formula  space group  system  theory  remark  result
Pd-site Pt in amorphous Pd78Cu6Si16  -  mean across local environments, one per site  RPBE on r²SCAN geometries  not checked against measurements; a learned potential made the glass; sites were chosen for an easy hop of the host's atom  binding energy to a neighboring Pd vacancy (positive = attractive) 0.01 eV
single adatom of Mo on W(110) with one quarter of its top-layer sites taken by Ga  -  -  transition-state theory on RPBE with r²SCAN+rVV10's prefactor  not checked against measurements; the added element's arrangement is assumed  adatom hop rate per path along the easy diffusion direction at 25 °C 6.6e-13 s⁻¹; adatom hop rate per path along the easy diffusion direction at 100 °C 5.5e-08 s⁻¹; adatom hop rate per path along the easy diffusion direction at 250 °C 0.023 s⁻¹; adatom hop rate per path along the easy diffusion direction at 400 °C 30 s⁻¹
amorphous SiO2 with an OH coverage of 4.1 nm⁻²  -  etch step (*O)2SiF2 + H2O(g) → (*O)SiF2(OH) + *OH (H2O breaking the Si-O back bond; once the site has reacted with 1 HF), bonded neighbors of one Si in the initial state: F (1.57 Å), F (1.57 Å), O (1.61 Å), O (1.61 Å), lateral cell area 1.45 nm²  transition-state theory on r²SCAN+rVV10  this method missed its lab check on barriers; a higher saddle may lie on the way; one patch of a glass that a learned potential made; one site of one small amorphous model; the surface is metastable, as it has a lower form  lg(r/s⁻¹) per free surface site at 250 °C, starting from the gas at a pressure of 1 Torr -5.5; lg(r/s⁻¹) per free surface site at 600 °C, starting from the gas at a pressure of 1 Torr -2.4; log10 k (k in s⁻¹) at 25 °C, starting from the adsorbed state -12.5; log10 k (k in s⁻¹) at 250 °C, starting from the adsorbed state -1.8; log10 k (k in s⁻¹) at 600 °C, starting from the adsorbed state 3.9
dissociation of an isolated PCl2Br molecule into PClBr and Cl⁻ upon capture of a free electron  -  -  CCSD(T)//ωB97X-D3(BJ)  not checked against measurements  thermochemical threshold at 0 K -0.34 eV
SiH3(NEt2) adsorbed on bare α-Al2O3(0001)  -  molecularly adsorbed at 0.73 per nm²  HSE06-D3//r²SCAN+rVV10  not checked against measurements; partly dissociated, with a bond stretched by over 18%; at best metastable, as a reacted form is lower in r2SCAN+rVV10  adsorption energy, defined as E(adsorbate/surface) − E(surface) − E(free adsorbate) -2.57 eV
gas-phase dissociative electron attachment e⁻ + MoCpH(CO) → MoH(CO) + Cp⁻  -  -  r²SCAN-D4//ωB97X-D3(BJ)  not checked against measurements  thermochemical threshold at 0 K 2.13 eV
bare Ru(0001)  -  Ru atom (in C8H10ORu; bonded to 7 C, and to 3 Ru of the surface) of reacted RuCpEt(CO)2 (split into C8H10ORu (on Ru) and CO (on Ru)), coverage 0.99 per nm²  RPBE ΔSCF on r²SCAN+rVV10 geometries  its lab check passed, but had no case like this; other products may be lower; less sure for a transition metal in a compound  Ru 3d5/2 core-level binding energy (CLBE, Fermi-level reference, aligned to one measured peak) 280.31 eV; Ru 3d5/2 core-level shift with respect to the substrate line 0.32 eV
C  Fd-3m  slip by 1/2[1-10] on (111), in the shuffle set, with 10×10²⁰ free electrons per cm³  PBEsol on r²SCAN geometries  not checked against measurements  unstable stacking fault energy γ_usf with in-plane relaxation also allowed 7492 mJ/m²